crystal, system, theory, remark, minimum log10 ratio of the uptake rate on Cu(111) to that on SiO₂ at 150 °C, minimum log10 ratio of the uptake rate on Cu(111) to that on SiO₂ at 250 °C, "log10(uptake rate on Cu(111) / uptake rate on SiO₂) at 150 °C, upper limit", "log10(uptake rate on Cu(111) / uptake rate on SiO₂) at 250 °C, upper limit"
clean Cu(111) vs. amorphous SiO₂ with 4.1 OH/nm², "initial uptake of HfCl4 after the inhibitor methanesulfonic acid (100 Pa; a full layer wherever it stays), under 10 Pa of precursor", transition-state theory on r2SCAN+rVV10 (no better than guessing on published processes), "this method missed its lab check on sticking probabilities; first steps on ideal surfaces, not a film's selectivity; one patch of a glass that a learned potential made; the limits are for a further step that takes 1 s or no time; the slab has a lower form; this approach missed its lab check on selectivity; uptake on Cu(111) is rough; uptake on SiO2 may be too low", 0.0, 6.5, 9.6, 8.8